DFT results

Tl2TeCl6 in Fm-3m, cubic, under uniaxial strain of +2% in the [001] direction by LDA (remark: without LO-TO splitting) -> highest optical phonon frequency at Γ 309 1/cm
Cd3ZnS4 in P-43m, cubic, -1% (001) biaxial strain by PBEsol (remark: without LO-TO splitting) -> highest optical phonon frequency at Γ 301 1/cm